First-principles data

| Crystal | Space group | Case | Method | Remark | Result |
|---|---|---|---|---|---|
| ordered Hf₀.₅Zr₀.₅SiO₄ | I4̄m2, No. 119 | neutral point defect V_O (site 1 of 2), 36-atom cell, from the pure elements | DFT-PBE | - | defect formation enthalpy ΔHf 5.6 eV |
| BiGaInSb | R3m, No. 160 | - | optB88-vdW | - | near-Fermi-level density of states (DOS, window half-width ≈ 0.4 eV) 0.113 states/eV per atom |
| TiAl2 | Cmmm | - | DFT-PBEsol | doubtful: it includes the strain energy of another functional's geometry | heat of formation -0.4 eV/atom |
| Se₂Te₂TiW | - | two-dimensional crystal | WC | - | near-Fermi-level density of states (DOS, window half-width ≈ 0.4 eV) 0.602 states/eV per atom; E_mix (reference: WTiTe₄ and WTiSe₄ sheets of the same type) -11.75 meV atom⁻¹ |
| HfMoN2 | P-6m2 | - | DFT-PBE | - | near-Fermi-level density of states (DOS, window half-width ≈ 0.4 eV) 0.290 states/eV per atom |
| cubic diamond (C) | - | (111) facet, 18.6 Å film, hydrogen-capped | DFT-PBEsol | - | ionization potential 3.3 eV |
| Ge₃Si₂Sn | P3m1, No. 156 | - | DFT-PBEsol | - | heat of formation 0.1 eV/atom |
| S₂SeZn₃ | Imm2, No. 44 | (100) facet, 7.7 Å film | DFT (LDA) | doubtful: it includes the strain energy of another functional's geometry | E_surf 0.6 J m⁻² |
| MoS₂ | - | point defect Re_Mo in a sheet, 1 in 12 | RPBE | doubtful: it includes the strain energy of another functional's geometry | energy of substitution 1.8 eV |
| Pt₂Th | Fd3̄m, No. 227 | point defect Lu_Th, 1 in 8 | DFT-r2SCAN | - | energy of substitution -0.6 eV |
| CsMn2P2 | I4/mmm | neutral P interstitial, 25-atom cell | DFT-PBEsol | - | largest atomic shift in the host crystal 2.542 Å |
| NiAs-type CuSn | - | neutral point defect Oᵢ, 32-atom cell | DFT (LDA) | - | near-Fermi-level density of states (DOS, window half-width ≈ 0.4 eV) 0.312 states/eV per atom |